Formula  Case  Theory  Magnetic moment [μB/atom]  experimental value
hexagonal gadolinium trichloride  +2% [0001] uniaxial strain, lateral dimensions fixed  DFT (r2SCAN)  1.8  unstrained GdCl3 (P63/m): saturation moment per atom = 1.75 μB